SCAN0 predicts that magnesium orthogermanate in Imma has a calculated smallest valence-to-conduction band gap at the same k-point of 5.927 eV. As measured, Mg2GeO4 (spinel, Fd-3m) has an optical gap of 5.1 eV (film, spectroscopic ellipsometry).
DFT (PBEsol) predicts that YAsS2 in Cm has a volumetric mass density of 3.627 g/cm3, a mean distance to the closest neighbouring atom of 2.477 Å, a cell length a of 15.73 Å, a b of 3.888 Å, a c of 6.915 Å and a conventional-cell β of 99.29 °.